Calculated properties

amorphous indium zinc oxide with an atomic In:Zn ratio of 1:2, Zn atom (bonded to 4 O; 3.01 Å from the defect) at an O vacancy (charge +2; the missing O was bonded to 1 In and 3 Zn; nearest metals Zn at 2.3 Å, In at 2.4 Å, Zn at 2.8 Å, Zn at 2.9 Å and Zn at 3.0 Å) by DFT-r2SCAN (remark: such values missed their lab check; a learned potential made the glass) → ⁶⁷Zn C_Q -18.1 MHz, asymmetry parameter η of the electric field gradient tensor 0.65
amorphous phase of In-Ga-Zn-O with 1:3:2 cation stoichiometry, Zn atom (neighbours O at 1.87, 1.89 and 1.90 Å; nearest metal Zn at 2.78 Å; 2.33 Å from the defect) at an O vacancy (charge +2; the missing O was bonded to 1 In, 1 Ga and 2 Zn; nearest metals Ga at 1.9 Å, Zn at 2.3 Å, Zn at 2.3 Å, In at 2.8 Å and Zn at 3.4 Å) by LAK on r2SCAN geometries (remark: such values missed their lab check; a learned potential made the glass) → ⁶⁷Zn C_Q 53.9 MHz, asymmetry parameter η of the electric field gradient tensor 0.27